Relaxed structures from a DFT study of N on O's site near the interface of SiO2 on the polar faces of GaN

They can include metastable forms and reference structures, such as a clean host or a free molecule. Learned potentials proposed many of the starting structures, and made any amorphous part.

A periodic cell (Ga79H6N76O72Si33, charge +2, net moment 1 μB), relaxed in r2SCAN:
266
Lattice="11.4786 0 0 -0.4415 11.4701 0 0.483 -0.349 25.1699" pbc="T T T"
N 8.479 7.15 0.43
N 2.341 8.884 0.394
N 5.478 8.086 0.536
N 3.293 5.817 0.619
N 9.457 4.193 0.698
N 6.308 4.877 0.694
N 0.173 6.505 0.675
N 7.743 10.401 0.722
N 1.939 0.498 0.808
N 10.368 1.2 0.832
N 7.243 1.938 0.841
N 1.068 3.505 0.805
N 10.737 9.568 0.782
N 4.139 2.743 0.897
N 4.588 11.133 0.96
Ga 1.923 7.099 1.243
Ga 10.294 7.74 1.219
Ga 7.251 8.562 1.219
Ga 4.092 9.303 1.206
Ga 8.069 5.412 1.338
Ga 5.061 6.254 1.299
Ga 1.058 10.12 1.297
Ga 6.827 0.149 1.404
Ga 3.688 0.959 1.438
Ga 9.032 2.427 1.417
Ga 2.823 4.062 1.371
Ga 11.202 4.772 1.372
Ga 9.495 10.903 1.438
Ga 0.609 1.735 1.466
Ga 5.91 3.182 1.501
N 5.043 6.285 3.237
N 1.939 7.074 3.209
N 10.287 7.789 3.2
N 7.243 8.559 3.185
N 4.133 9.321 3.195
N 1.058 10.098 3.25
N 6.805 0.143 3.337
N 2.817 4.016 3.308
N 11.193 4.747 3.305
N 8.102 5.502 3.261
N 3.699 0.931 3.37
N 0.617 1.705 3.381
N 8.993 2.453 3.352
N 5.908 3.208 3.399
N 9.452 10.866 3.356
Ga 3.265 5.806 3.916
Ga 0.161 6.549 3.896
Ga 8.547 7.288 3.918
Ga 5.476 8.069 3.896
Ga 2.38 8.838 3.92
Ga 10.774 9.56 3.923
Ga 1.925 0.4 3.979
Ga 10.328 1.184 4.012
Ga 7.237 1.928 4.012
Ga 4.122 2.726 4.006
Ga 1.053 3.497 3.98
Ga 9.428 4.245 3.971
Ga 6.345 5.016 3.973
Ga 7.686 10.323 3.957
Ga 4.583 11.098 3.952
N 1.924 0.401 5.915
N 10.325 1.179 5.949
N 7.218 1.935 5.934
N 4.122 2.721 5.937
N 1.041 3.482 5.907
N 9.41 4.254 5.905
N 6.342 5.02 5.906
N 3.274 5.792 5.856
N 0.165 6.545 5.852
N 8.54 7.293 5.871
N 5.473 8.069 5.858
N 2.388 8.848 5.868
N 10.779 9.576 5.871
N 7.678 10.335 5.901
N 4.586 11.106 5.901
Ga 3.691 0.913 6.542
Ga 2.796 4.024 6.54
Ga 11.187 4.755 6.522
Ga 1.945 7.058 6.497
Ga 10.305 7.809 6.529
Ga 6.797 0.142 6.564
Ga 0.626 1.694 6.573
Ga 8.983 2.462 6.555
Ga 5.902 3.236 6.563
Ga 8.093 5.525 6.59
Ga 5.026 6.294 6.563
Ga 7.229 8.562 6.569
Ga 4.153 9.325 6.561
Ga 1.048 10.093 6.568
Ga 9.453 10.837 6.551
N 1.96 7.06 8.421
N 6.804 0.149 8.511
N 3.684 0.918 8.484
N 0.641 1.689 8.532
N 8.965 2.455 8.48
N 5.89 3.241 8.5
N 2.77 4.036 8.469
N 11.169 4.74 8.458
N 5.031 6.29 8.518
N 10.293 7.812 8.474
N 7.234 8.568 8.527
N 4.164 9.325 8.526
N 1.05 10.1 8.535
N 9.467 10.83 8.495
N 8.072 5.517 8.552
Ga 0.189 6.543 9.009
Ga 10.303 1.178 9.059
Ga 7.201 1.952 9.148
Ga 4.09 2.745 9.056
Ga 1.025 3.508 9.145
Ga 9.409 4.226 9.148
Ga 2.373 8.809 9.143
Ga 4.584 11.143 9.116
Ga 1.958 0.398 9.202
Ga 6.299 5.001 9.247
Ga 3.257 5.796 9.17
Ga 8.546 7.295 9.206
Ga 5.496 8.042 9.214
Ga 10.777 9.555 9.209
Ga 7.705 10.35 9.182
N 4.022 2.777 10.935
N 0.245 6.539 10.879
N 10.3 1.183 10.961
N 7.159 1.956 11.094
N 9.389 4.197 11.089
N 3.265 5.795 11.085
N 2.403 8.82 11.091
N 7.759 10.374 11.122
N 4.561 11.17 11.082
N 0.962 3.501 11.152
N 8.536 7.278 11.186
N 5.511 8.065 11.233
N 10.813 9.491 11.212
N 1.971 0.416 11.284
N 6.241 4.973 11.259
Ga 0.547 1.669 11.523
Ga 4.16 9.366 11.491
Ga 11.13 4.865 11.622
Ga 6.821 0.159 11.728
Ga 3.793 1.065 11.743
Ga 8.955 2.406 11.724
Ga 5.753 3.13 11.724
Ga 10.374 7.617 11.675
Ga 9.548 10.881 11.743
Ga 2.773 4.036 11.78
Ga 8.046 5.455 11.781
Ga 1.927 7.017 11.789
Ga 7.292 8.63 11.912
Ga 1.094 10.035 11.915
Ga 4.934 6.29 11.981
O 10.654 6.007 13.101
O 4.876 2.038 13.199
O 10.715 0.005 13.346
H 2.756 3.961 13.303
H 1.728 6.903 13.295
O 6.085 11.191 13.432
O 8.854 1.885 13.456
O 8.183 5.301 13.571
O 7.407 8.924 13.716
O 1.373 9.653 13.654
O 4.733 6.398 13.805
Si 9.685 0.806 14.334
Si 9.603 5.544 14.274
Si 6.949 10.299 14.46
Si 4.915 2.394 14.811
O 6.026 3.593 14.914
O 3.404 10.635 14.938
O 10.077 4.197 15.016
O 3.078 8.048 15.024
Si 2.277 9.451 14.955
O 8.25 11.152 14.983
Si 3.873 6.642 15.157
O 3.459 2.873 15.329
O 9.599 6.782 15.328
O 2.773 5.437 15.356
O 10.518 1.609 15.477
O 5.374 1.146 15.72
O 0.924 3.443 15.727
O 5.917 10.127 15.722
Si 10.833 3.124 15.959
Si 2.44 3.97 15.955
Si 4.599 11.044 15.957
O 7.36 5.742 16.091
Si 6.734 4.23 16.225
O 1.404 9.59 16.304
Si 8.48 6.877 16.476
O 4.752 6.72 16.567
O 8.086 8.452 16.688
O 7.823 3.177 16.794
O 10.369 9.853 16.913
O 5.575 4.374 17.355
O 10.288 3.239 17.514
O 2.589 4.04 17.548
Si 0.387 9.613 17.521
Si 8.891 9.596 17.508
O 4.053 10.842 17.475
O 7.975 10.911 17.782
Si 5.217 5.871 17.889
O 9.072 6.447 17.927
Si 8.771 3.121 18.112
O 0.462 8.215 18.359
O 0.767 10.842 18.537
O 6.55 6.361 18.74
Si 2.67 4.834 18.933
Si 4.694 -0.137 18.993
Si 7.84 0.287 19.026
O 8.504 1.748 18.96
O 4.004 5.763 18.953
O 6.261 0.266 19.129
O 8.334 4.308 19.145
Si 8.088 5.916 19.102
O 9.205 9.152 19.055
O 1.386 5.801 19.163
O 3.846 1.202 19.316
Si 0.936 7.287 19.598
O 2.75 3.66 20.033
O 3.86 10.083 19.984
Si 1.025 -0.14 20.072
O 2.218 7.983 20.311
O 1.515 1.37 20.381
Si 2.982 2.106 20.361
Si 9.296 10.063 20.378
O 10.474 11.159 20.439
O 8.544 6.568 20.521
O 7.846 10.928 20.49
O 11.174 7.131 20.658
Si 2.738 9.378 20.927
O 1.457 10.369 21.046
Si 9.721 7.359 21.301
O 9.414 8.945 21.51
O 5.563 0.273 21.801
O 3.81 2.168 21.761
Ga 6.463 10.688 22.189
O 3.291 9.073 22.453
Si 4.904 1.439 22.693
O 9.677 6.847 22.865
N 6.423 8.962 23.01
O 4.963 4.561 23.4
O 1.176 7.692 23.441
O 6.079 2.274 23.473
O 11.159 4.641 23.511
O 2.414 5.165 23.451
O 7.884 -0.055 23.551
O 9.87 2.267 23.585
O 6.994 6.441 23.602
O 7.824 8.835 23.573
O 1.241 1.209 23.692
O 8.544 4.615 23.706
O 4.392 7.055 23.655
O 3.929 0.712 23.842
Si 2.321 8.753 23.754
O 9.924 10.617 23.768
Ga 0.853 5.962 23.893
Si 8.585 6.338 23.912
Si 5.886 7.618 23.924
O 1.58 10.197 23.879
Ga 10.956 0.871 24.041
Ga 6.558 4.009 23.973
Si 3.853 5.516 23.988
Si 9.973 3.771 24.087
Si 2.415 0.254 24.213
Si 8.403 10.289 24.155
H 11.185 9.33 24.934
H 7.676 1.539 24.985
H 1.544 3.102 24.952
H 4.702 2.345 25.053

A periodic cell (Ga79H6N76O72Si33, charge -1), relaxed in r2SCAN:
266
Lattice="11.4786 0 0 -0.4415 11.4701 0 0.483 -0.349 25.1699" pbc="T T T"
H 4.115 2.697 0.038
N 8.486 7.235 0.474
N 9.454 4.204 0.699
N 1.96 0.405 0.801
N 6.312 4.85 0.765
N 3.247 5.672 0.849
N 0.196 6.502 0.765
N 5.456 7.929 0.767
N 10.772 9.57 0.814
N 4.622 11.13 0.76
N 10.365 1.173 0.877
N 7.256 1.917 0.902
N 1.062 3.436 0.886
N 2.4 8.779 0.93
N 7.737 10.345 0.873
N 4.15 2.674 1.057
Ga 8.067 5.443 1.252
Ga 10.307 7.741 1.254
Ga 4.13 9.323 1.303
Ga 6.784 0.119 1.439
Ga 9.042 2.44 1.413
Ga 11.193 4.749 1.373
Ga 5.041 6.144 1.441
Ga 1.946 7.053 1.42
Ga 7.22 8.525 1.356
Ga 1.118 10.032 1.366
Ga 3.743 0.843 1.465
Ga 0.634 1.646 1.467
Ga 2.804 3.942 1.548
Ga 9.492 10.873 1.474
Ga 5.925 3.164 1.552
N 11.187 4.716 3.342
N 8.101 5.493 3.264
N 10.289 7.771 3.261
N 7.232 8.524 3.313
N 6.798 0.124 3.401
N 3.701 0.872 3.429
N 0.621 1.662 3.41
N 8.996 2.434 3.38
N 5.025 6.229 3.383
N 1.93 6.992 3.404
N 4.18 9.31 3.356
N 1.035 10.084 3.361
N 9.449 10.837 3.413
N 5.91 3.176 3.473
N 2.803 3.947 3.465
Ga 2.393 8.811 3.93
Ga 1.927 0.366 4.023
Ga 10.326 1.16 4.016
Ga 7.243 1.897 4.033
Ga 1.02 3.452 4.023
Ga 9.415 4.235 3.964
Ga 6.365 4.982 4.009
Ga 3.256 5.744 4.028
Ga 0.147 6.51 3.956
Ga 8.55 7.254 3.953
Ga 5.462 8.03 3.982
Ga 10.773 9.539 3.972
Ga 7.675 10.307 3.989
Ga 4.592 11.065 4.023
Ga 4.128 2.658 4.059
N 9.4 4.237 5.929
N 0.142 6.513 5.933
N 8.534 7.267 5.927
N 2.376 8.826 5.934
N 10.765 9.549 5.936
N 1.914 0.382 5.978
N 10.313 1.157 5.978
N 7.211 1.912 5.976
N 4.111 2.686 6.009
N 1.015 3.451 5.963
N 6.341 4.991 5.963
N 3.265 5.748 5.971
N 5.464 8.031 5.959
N 7.666 10.314 5.955
N 4.579 11.09 5.991
Ga 1.932 7.038 6.527
Ga 6.791 0.124 6.594
Ga 3.676 0.885 6.591
Ga 0.612 1.667 6.599
Ga 8.974 2.448 6.554
Ga 5.894 3.21 6.585
Ga 2.771 3.983 6.589
Ga 11.17 4.724 6.56
Ga 8.087 5.501 6.613
Ga 5.02 6.258 6.614
Ga 10.292 7.786 6.567
Ga 7.221 8.539 6.599
Ga 4.138 9.299 6.595
Ga 1.041 10.069 6.596
Ga 9.441 10.817 6.564
N 3.657 0.898 8.544
N 8.944 2.454 8.489
N 5.865 3.228 8.536
N 2.728 4.008 8.531
N 11.157 4.712 8.511
N 1.947 7.043 8.466
N 10.279 7.795 8.524
N 9.453 10.815 8.52
N 6.789 0.136 8.556
N 0.619 1.668 8.562
N 8.053 5.504 8.585
N 5.011 6.267 8.579
N 7.22 8.554 8.57
N 4.147 9.308 8.582
N 1.032 10.087 8.586
Ga 10.283 1.172 9.046
Ga 0.178 6.52 9.025
Ga 7.186 1.947 9.146
Ga 4.064 2.727 9.075
Ga 4.564 11.127 9.136
Ga 1.92 0.393 9.247
Ga 0.991 3.46 9.216
Ga 9.391 4.218 9.158
Ga 3.23 5.771 9.201
Ga 8.531 7.279 9.222
Ga 5.479 8.024 9.231
Ga 2.354 8.792 9.166
Ga 10.76 9.543 9.225
Ga 7.696 10.338 9.188
Ga 6.284 4.984 9.267
N 10.239 1.191 10.927
N 0.234 6.528 10.895
N 3.988 2.769 10.955
N 7.134 1.965 11.095
N 9.365 4.212 11.104
N 3.235 5.772 11.127
N 2.386 8.803 11.124
N 7.752 10.371 11.138
N 4.54 11.16 11.119
N 0.907 3.44 11.247
N 8.519 7.271 11.199
N 1.931 0.413 11.314
N 6.219 4.968 11.287
N 5.494 8.056 11.257
N 10.79 9.494 11.261
Ga 4.142 9.352 11.502
Ga 11.112 4.856 11.635
Ga 6.806 0.166 11.694
Ga 3.752 1.054 11.739
Ga 0.441 1.585 11.727
Ga 8.925 2.422 11.691
Ga 5.724 3.13 11.724
Ga 10.357 7.607 11.691
Ga 9.543 10.913 11.709
Ga 2.73 4.007 11.813
Ga 8.021 5.456 11.791
Ga 1.903 7.003 11.812
Ga 7.281 8.619 11.895
Ga 1.091 10.036 11.916
Ga 4.911 6.282 11.993
O 10.621 6.077 13.082
O 10.933 0.331 13.231
O 4.88 2.084 13.194
H 2.754 3.954 13.338
H 1.688 6.918 13.319
O 6.624 -0.183 13.428
O 8.906 1.998 13.456
O 8.167 5.327 13.587
O 7.416 8.928 13.692
O 1.349 9.729 13.671
O 4.731 6.441 13.82
Si 9.788 0.935 14.281
Si 9.589 5.613 14.261
Si 7.051 10.344 14.395
Si 4.946 2.483 14.784
O 3.501 10.668 14.806
O 8.452 11.132 14.769
O 6.007 3.725 14.853
Si 2.312 9.538 14.928
O 10.14 4.277 14.957
O 3.062 8.106 14.981
Si 3.855 6.708 15.153
O 3.494 2.918 15.345
O 9.583 6.858 15.297
O 2.773 5.488 15.356
O 10.522 1.698 15.506
O 5.469 1.23 15.639
O 0.957 3.482 15.68
O 6.028 10.218 15.664
Si 4.691 11.122 15.83
Si 10.862 3.227 15.942
Si 2.462 4.014 15.948
O 7.266 5.954 16.008
Si 6.712 4.416 16.143
O 1.476 9.722 16.288
Si 8.441 7.026 16.417
O 4.692 6.83 16.576
O 8.119 8.606 16.608
O 7.873 3.426 16.669
O 10.38 10.033 16.717
O 5.558 4.492 17.288
O 4.101 10.944 17.311
Si 0.336 9.652 17.406
Si 8.93 9.779 17.402
O 10.312 3.423 17.472
O 2.575 4.07 17.538
O 7.978 11.073 17.591
Si 5.161 5.959 17.882
O 8.998 6.553 17.859
Si 8.77 3.297 18.023
O 0.2 8.128 18
O 0.72 10.772 18.53
O 6.487 6.461 18.717
Si 4.74 0.039 18.806
O 8.507 1.902 18.768
Si 7.886 0.42 18.901
Si 2.606 4.883 18.92
O 3.943 5.812 18.93
O 9.326 9.361 18.927
O 6.293 0.437 18.991
O 3.891 1.403 19.037
O 8.298 4.435 19.085
O 1.288 5.826 19.067
Si 8.036 6.038 19.058
Si 0.791 7.357 19.311
O 2.123 8.211 19.6
O 3.822 10.292 19.751
O 2.705 3.717 20.024
Si 1.077 -0.143 20.067
Si 3.086 2.155 20.243
O 7.994 11.165 20.249
O 1.662 1.346 20.303
Si 9.31 10.234 20.304
O 8.516 6.707 20.434
O 10.998 -0.223 20.491
O 11.141 7.306 20.511
Si 2.736 9.382 20.527
O 1.496 10.325 20.988
Si 9.69 7.488 21.236
O 9.34 9.064 21.403
O 4.069 2.171 21.522
O 3.345 8.625 21.77
O 5.259 -0.02 22.376
Si 4.913 1.502 22.74
O 9.599 6.916 22.77
O 6.288 2.183 23.306
Si 3.056 8.652 23.374
O 1.199 0.78 23.605
O 10.088 2.341 23.565
O 8.432 4.417 23.647
O 11.07 4.878 23.579
O 6.913 6.567 23.64
O 1.793 7.616 23.577
O 2.318 4.766 23.731
O 4.356 6.52 23.738
O 2.45 10.151 23.734
O 4.859 4.053 23.823
O 8.053 8.658 23.815
N 4.776 8.861 23.837
O 9.765 10.678 23.789
O 3.747 1.259 23.931
Si 8.463 7.088 23.917
Ga 5.386 10.598 23.871
O 7.139 11.117 23.851
Ga 6.679 3.893 23.971
Si 9.921 3.865 24.037
Ga 0.991 5.999 23.988
Ga 10.941 0.847 24.076
Si 2.548 0.179 24.195
Si 3.774 5.115 24.247
Si 5.602 7.457 24.185
Si 8.332 10.172 24.269
H 7.66 1.505 25.048
H 1.629 3.123 25.034
H 11.238 9.321 24.965

A periodic cell (Ga79H6N76O72Si33, net moment 1 μB), relaxed in r2SCAN:
266
Lattice="11.4786 0 0 -0.4415 11.4701 0 0.483 -0.349 25.1699" pbc="T T T"
H 4.122 2.704 0.027
N 8.494 7.239 0.469
N 9.45 4.205 0.691
N 1.959 0.419 0.798
N 6.311 4.851 0.751
N 3.246 5.68 0.825
N 0.187 6.499 0.766
N 5.465 7.925 0.76
N 10.766 9.573 0.804
N 4.627 11.141 0.761
N 10.365 1.178 0.867
N 7.256 1.922 0.893
N 1.062 3.445 0.873
N 7.735 10.348 0.867
N 4.153 2.678 1.047
N 2.397 8.787 1.077
Ga 8.065 5.443 1.249
Ga 10.298 7.742 1.26
Ga 4.207 9.34 1.31
Ga 6.796 0.131 1.444
Ga 9.04 2.443 1.411
Ga 11.18 4.739 1.378
Ga 5.047 6.135 1.438
Ga 1.924 6.977 1.438
Ga 7.237 8.524 1.357
Ga 1.057 10.098 1.388
Ga 3.745 0.857 1.47
Ga 0.625 1.663 1.467
Ga 5.928 3.169 1.549
Ga 2.807 3.94 1.538
Ga 9.481 10.885 1.476
N 11.186 4.719 3.338
N 8.099 5.496 3.257
N 10.288 7.774 3.256
N 7.229 8.528 3.308
N 4.166 9.309 3.334
N 6.796 0.125 3.397
N 3.699 0.876 3.423
N 0.62 1.664 3.404
N 8.994 2.436 3.374
N 5.022 6.23 3.373
N 1.929 7.003 3.393
N 1.04 10.08 3.35
N 9.45 10.84 3.408
N 5.909 3.179 3.467
N 2.801 3.953 3.452
Ga 1.928 0.377 4.03
Ga 10.324 1.164 4.022
Ga 7.242 1.901 4.037
Ga 1.02 3.455 4.027
Ga 9.411 4.236 3.968
Ga 6.365 4.983 4.012
Ga 3.261 5.742 4.033
Ga 0.137 6.51 3.964
Ga 8.545 7.254 3.958
Ga 5.462 8.026 3.983
Ga 2.39 8.813 3.972
Ga 10.764 9.539 3.98
Ga 7.675 10.309 3.995
Ga 4.591 11.073 4.026
Ga 4.128 2.665 4.061
N 9.398 4.239 5.925
N 0.143 6.515 5.927
N 8.533 7.269 5.923
N 5.46 8.035 5.949
N 2.375 8.827 5.94
N 10.767 9.552 5.931
N 1.912 0.381 5.973
N 10.313 1.159 5.975
N 7.209 1.914 5.973
N 4.109 2.688 6.004
N 1.015 3.453 5.959
N 6.339 4.994 5.958
N 3.262 5.752 5.965
N 7.666 10.316 5.951
N 4.577 11.088 5.982
Ga 1.93 7.035 6.541
Ga 6.79 0.126 6.598
Ga 3.675 0.887 6.596
Ga 0.61 1.669 6.606
Ga 8.972 2.45 6.559
Ga 5.892 3.212 6.59
Ga 2.769 3.984 6.596
Ga 11.168 4.724 6.566
Ga 8.085 5.502 6.618
Ga 5.019 6.26 6.619
Ga 10.29 7.788 6.573
Ga 7.219 8.541 6.603
Ga 4.14 9.302 6.609
Ga 1.037 10.074 6.612
Ga 9.44 10.82 6.57
N 3.656 0.899 8.541
N 8.943 2.455 8.488
N 5.864 3.229 8.534
N 2.727 4.009 8.531
N 11.156 4.713 8.509
N 1.945 7.045 8.47
N 10.279 7.797 8.521
N 9.453 10.815 8.518
N 6.786 0.137 8.553
N 0.619 1.669 8.56
N 8.052 5.505 8.583
N 5.009 6.269 8.576
N 7.218 8.554 8.566
N 4.146 9.31 8.581
N 1.031 10.089 8.589
Ga 0.176 6.521 9.032
Ga 10.282 1.174 9.051
Ga 4.063 2.728 9.081
Ga 4.562 11.129 9.145
Ga 7.184 1.948 9.151
Ga 0.989 3.46 9.225
Ga 9.39 4.22 9.163
Ga 3.23 5.771 9.209
Ga 8.53 7.28 9.225
Ga 5.478 8.026 9.239
Ga 2.353 8.793 9.177
Ga 10.758 9.544 9.234
Ga 7.694 10.339 9.191
Ga 1.919 0.396 9.258
Ga 6.282 4.986 9.272
N 10.238 1.192 10.927
N 0.233 6.53 10.898
N 3.986 2.77 10.957
N 7.133 1.966 11.095
N 9.364 4.213 11.104
N 3.234 5.773 11.13
N 2.387 8.805 11.129
N 7.751 10.372 11.136
N 4.539 11.161 11.121
N 0.904 3.44 11.25
N 8.519 7.271 11.197
N 1.931 0.414 11.316
N 6.217 4.969 11.286
N 5.493 8.057 11.257
N 10.788 9.495 11.262
Ga 4.142 9.354 11.514
Ga 11.111 4.857 11.642
Ga 6.806 0.168 11.699
Ga 3.753 1.057 11.749
Ga 0.437 1.583 11.74
Ga 8.924 2.423 11.694
Ga 5.723 3.131 11.728
Ga 10.356 7.606 11.7
Ga 9.542 10.914 11.712
Ga 2.728 4.007 11.818
Ga 8.02 5.458 11.794
Ga 1.903 7.004 11.819
Ga 7.282 8.619 11.896
Ga 1.09 10.037 11.922
Ga 4.91 6.282 11.999
O 10.616 6.083 13.081
O 10.938 0.34 13.229
O 4.881 2.079 13.193
H 2.753 3.953 13.342
H 1.685 6.914 13.324
O 6.18 11.274 13.426
O 8.902 1.994 13.455
O 8.165 5.328 13.588
O 7.426 8.921 13.69
O 1.345 9.724 13.673
O 4.732 6.443 13.822
Si 9.789 0.936 14.283
Si 9.588 5.612 14.264
Si 7.056 10.336 14.394
Si 4.947 2.477 14.785
O 3.504 10.659 14.798
O 8.457 11.126 14.763
O 6.006 3.721 14.853
O 10.145 4.273 14.947
Si 2.312 9.533 14.928
O 3.056 8.1 14.984
Si 3.855 6.705 15.157
O 3.493 2.909 15.343
O 9.584 6.853 15.302
O 2.777 5.482 15.357
O 10.519 1.698 15.509
O 5.471 1.222 15.636
O 0.958 3.478 15.678
O 6.033 10.21 15.662
Si 4.696 11.114 15.821
Si 10.863 3.227 15.94
Si 2.463 4.007 15.946
O 7.265 5.952 16.012
Si 6.711 4.413 16.143
O 1.478 9.725 16.289
Si 8.44 7.024 16.419
O 4.692 6.829 16.58
O 8.117 8.605 16.607
O 7.873 3.425 16.668
O 10.378 10.036 16.713
O 5.558 4.489 17.289
O 4.106 10.932 17.304
Si 0.332 9.65 17.397
Si 8.927 9.779 17.398
O 10.314 3.428 17.469
O 2.575 4.061 17.538
O 7.975 11.071 17.589
Si 5.161 5.956 17.883
O 8.995 6.557 17.864
Si 8.772 3.297 18.02
O 0.192 8.122 17.989
O 0.718 10.76 18.534
O 6.484 6.457 18.726
Si 4.744 0.041 18.791
O 8.512 1.902 18.766
Si 7.887 0.423 18.895
Si 2.607 4.877 18.916
O 3.941 5.809 18.932
O 9.328 9.362 18.924
O 6.292 0.444 18.992
O 3.883 1.398 19.021
O 8.3 4.432 19.086
O 1.286 5.819 19.067
Si 8.034 6.034 19.058
Si 0.788 7.351 19.292
O 2.124 8.209 19.575
O 3.83 10.296 19.749
O 2.707 3.712 20.025
Si 1.071 -0.146 20.064
Si 3.083 2.149 20.227
O 7.991 11.167 20.247
O 1.662 1.339 20.304
Si 9.306 10.235 20.298
O 8.521 6.699 20.439
O 10.998 -0.227 20.5
O 11.153 7.316 20.513
Si 2.729 9.385 20.489
O 1.499 10.319 20.987
Si 9.694 7.492 21.223
O 9.334 9.064 21.401
O 4.072 2.149 21.507
O 3.323 8.609 21.745
O 5.24 -0.05 22.39
Si 4.912 1.487 22.724
O 9.62 6.93 22.77
O 6.292 2.163 23.286
Si 3.076 8.687 23.329
O 1.197 0.778 23.597
O 10.09 2.344 23.556
O 8.43 4.413 23.637
O 11.072 4.881 23.579
O 6.93 6.572 23.63
O 2.326 4.783 23.693
O 4.404 6.49 23.692
O 4.853 4.016 23.837
O 1.905 7.63 23.778
O 8.046 8.661 23.813
O 2.45 10.148 23.764
O 9.768 10.675 23.79
O 7.135 11.114 23.846
O 3.749 1.26 23.927
Si 8.479 7.097 23.907
N 4.74 8.853 23.897
Ga 5.386 10.605 23.891
Ga 6.682 3.871 23.952
Si 9.918 3.865 24.028
Ga 0.994 5.982 24.003
Ga 10.937 0.849 24.064
Si 2.546 0.194 24.189
Si 3.786 5.109 24.218
Si 5.616 7.44 24.179
Si 8.332 10.174 24.263
H 7.661 1.508 25.039
H 1.62 3.124 25.02
H 11.221 9.333 24.956
